Computed values

C2 Ge3 [Cm] by DFT (PBE) => DOS within ~0.2 eV of EF 0.233 states/eV per atom
titanium tin selenide (TiSnSe4) [P-3m1], +1% (0001) biaxial strain by PBE+rVV10L => DOS within ~0.2 eV of EF 0.220 states/eV per atom
B2 W0.5Mo0.5, -3% [111] uniaxial strain by LDA (VWN) => DOS within ~0.2 eV of EF 0.534 states/eV per atom
In2AgSn [P4/mmm] by r2SCAN meta-GGA => DOS within ~0.2 eV of EF 0.399 states/eV per atom, average electron speed at the Fermi level 8.291 10⁵ m/s